Calculated properties

Calculations on Sn$_{2}$AuAg$_{4}$In$_{5}$ (Cm) with DFT-r2SCAN (remark: doubtful: the cell and its end members may not have kept one structure) yield a ΔE$_{mix}$ vs. Cm Au$_{3}$Ag$_{4}$In$_{5}$ and Cm Sn$_{3}$Ag$_{4}$In$_{5}$ of 25.81 meV per atom.